Calculated properties

Formula & Method & Remark & Result \\
\hline
Si$_{0.53}$B$_{0.47}$O$_{1.24}$N$_{0.35}$ glass & r2SCAN & a learned potential made the glass & static dielectric constant ε$_0$ 4.17 \\
amorphous Si80Mg20 oxynitride with 16% N & r2SCAN & a learned potential made the glass & static dielectric constant ε$_0$ 5.53 \\
SiO$_2$-B$_2$O$_3$-TiO$_2$ glass (molar ratio 64.5:29:6.5) & r2SCAN with HSE06's shift & a learned potential made the glass & index of refraction (n) for 633 nm light 1.493 \\
Ca$_{68}$Ti$_{20}$Fe$_{12}$ glass & r2SCAN & a learned potential made the glass & ρ 2.108 g/cm³; mean coordination number 12.1; average bond length d$_{avg}$ 3.575 Å; formation energy E$_f$ 0.169 eV atom⁻¹ \\